DFT results

When the vacancy-fluorine pair (VSi–FO) in α-quartz SiO$_{2}$ in P3$_{2}$21 (charge -2, spin 1/2, about C1 symmetry, nucleus: O with 2 Si at 1.61 to 1.65 Å, 2.64 Å from the atom with the most spin) is calculated with DD-PBE0 on HSE06 geometries (remark: HSE06, which gave the structure, may spread the hole too far), the ¹⁷O A$_{iso}$ is -13.9 MHz, the ¹⁷O dipolar hyperfine coupling T (A∥ = a$_{iso}$ + 2T) is -2.44 MHz, the nuclear quadrupole coupling constant of ¹⁷O is -5.83 MHz and the Voronoi spin population of the atom is 0.013 electrons.
We ran hybrid DFT (HSE06) on the oxygen vacancy (VO) in HfSiO$_{4}$ in I4$_{1}$/amd (charge -3, spin 1/2, about Cs symmetry, nucleus: O with 1 Si at 1.77 Å and 2 Hf at 2.09 to 2.20 Å, 3.76 Å from the atom with the most spin) (remark: the state is in doubt) and found that its ¹⁷O A$_{iso}$ is 2.19 MHz, its ¹⁷O dipolar hyperfine coupling T (A∥ = a$_{iso}$ + 2T) is -1.56 MHz, its nuclear quadrupole coupling constant of ¹⁷O is -2.97 MHz, its η is 0.40, its Voronoi spin population of the atom is 0.016 electrons and its net p-electron spin within the atom's projector augmented-wave sphere is 0.004 electrons.